α-Bi2O3 in P21/c was studied in r2SCAN with independent particles and HSE06's gap, at long wavelengths, where its IPA birefringence Δn(0) in the static limit equals 0.107 and its static refractive index in the independent-particle approximation equals 2.33. In experiments on it, the refractive index is 2.42 (α (bismite), at 589 nm). Within r2SCAN+D4 with independent particles and HSE06's gap, at long wavelengths, CdSb4Te7 in P-3m1 is found to have an IPA birefringence Δn(0) in the static limit of 0.450 and a static refractive index in the independent-particle approximation of 5.54.